Within r2SCAN meta-GGA, CsRbBa2F6 (No. 11) is found to have a volume of 21.5 Å³/atom.
Within a learned potential, on a structure that the potential relaxed and DFT didn't, Ba4Ir3Ga (P-3m1) is found to have a volume by a learned potential, on a structure that it relaxed and DFT didn't of 30.17 Å³ per atom, a formation energy by a learned potential, on a structure that it relaxed and DFT didn't of -0.243 eV per atom and an energy above rivals by a learned potential, on a structure that it relaxed and DFT didn't of 20 meV per atom.
Within r2SCAN meta-GGA, CaAgAs (P4/nmm) is found to have a formation energy of -0.85 eV/atom.
La6InN3 (No. 38) was studied in DFT (PBE), where its density equals 6.64 g/cm³, its energy above competing phases equals 28 meV/atom, its cohesive energy equals 5.28 eV/atom and its states at Fermi level equals 0.75 per eV per atom.
Zn-doped InP (1.1×10¹⁵ cm⁻³) under +0.6% strain was studied in VASP (r2SCAN) (remark: the next with an even envelope), where its splitting to the next level equals 27.8 meV.
Within r2SCAN meta-GGA, BaCu (No. 62) is found to have a density of 4.74 g/cm³, an energy above competing phases of 46 meV/atom, a cohesive energy of 2.96 eV/atom and a states at Fermi level of 0.59 per eV per atom.
ThP2 (No. 62) was studied in r2SCAN+rVV10, where its net magnetic moment equals 0.00 μB/atom.
InSe with 20% GaSe, doped with 10^16.7 cm⁻³ Cd, grown at 325 °C with anion share 0.6 was studied in VASP (PBEsol with hybrid band edges) (remark: in holes, at the solubility limit), where its log10 of the doping limit per cm³ equals 14.78.
BeZnGa6As8 (No. 216) was studied in r2SCAN meta-GGA, where its formation energy equals -0.34 eV/atom.
the Ca point defect in the Al14Ga22N36 host was studied in VASP (HSE06 on PBE+U geometries), where its level above the valence edge equals 0.9727 eV, its barrier to hole capture equals 0.112 eV, its log10 of the hole capture coefficient equals -6.61 cm³/s and its DLTS peak temperature equals 438 K.
Within VASP (RPBE), Os(0001) at −1.5% strain, 75 °C, 100 Pa (remark: counted from water less hydrogen) is found to have an energy of adsorbed O of 0.15 eV.
Within VASP (HSE06), Cl on Si(111) at −1% strain is found to have an ionisation potential of 6.02 eV and an electron affinity of 4.94 eV.
Y3Ni4Si4 (No. 139) was studied in r2SCAN meta-GGA, where its formation energy equals -0.82 eV/atom.
Mn4Cu3As4 (No. 111) was studied in r2SCAN meta-GGA, where its largest atomic moment equals 3.94 μB, its magnetisation equals 0.00 T, its size of the spin polarisation at Fermi level equals 0.0 % and its lead of parallel spins over the best other order equals -178 meV per magnetic atom.
Within HSE06 hybrid DFT, Sb2TeS2 (No. 62) is found to have a theoretical band gap of 0.96 eV.
the TlPb2Cl7(310) surface (No. 12) was studied in r2SCAN+rVV10, where its surface energy equals 0.27 J/m2.